## solid MgF2 (P42/mnm), etch reaction MgF2(s) + CH4(g) → MgF(CH3)(g) + HF(g)
rev-vdW-DF2//r2SCAN+rVV10 results
remark: only r2SCAN+rVV10 has a lab check's verdict
overall reaction energy per atom removed: 5.78 eV

## gaseous RuO(OH)2, name: dihydroxooxoruthenium
ωB97X-D3(BJ) results
remark: a ground state's spin is unsure
zero-point energy: 0.832 eV
lowest harmonic wavenumber: 191 cm-1
highest harmonic wavenumber: 3853 cm-1

## amorphous Al2O3 surface bearing 7.2 OH groups per nm², MoO2Cl2 adsorbed on a full inhibitor layer of bis(dimethylamino)dimethylsilane (bound by SiMe2(NMe2)2 + H* → SiC4H12N* + C2H7N; 1.8 per nm²), A = 1.11 nm² per cell
r2SCAN+rVV10 results
remark: one patch of a glass that a learned potential made; the slab has a lower form
shortest distance from the molecule's O to the surface's H: 1.90 Å
shortest distance from the molecule's Mo to the surface's O: 2.03 Å
height of the precursor's Mo above the undisturbed layer's top heavy atom: -1.8 Å
net Bader charge of the adsorbed molecule: -0.27 e

## wurtzite AlN doped with 8.33% Dy on the cation sites, 0 GPa, Al44Dy4N48 quasirandom supercell, single configuration, one polar domain
r2SCAN+rVV10 results
clamped-ion piezoelectric constant e33: -0.47 C/m²
internal-strain part of the piezoelectric constant e33: 2.13 C/m²
clamped-ion elastic constant C33: 439 GPa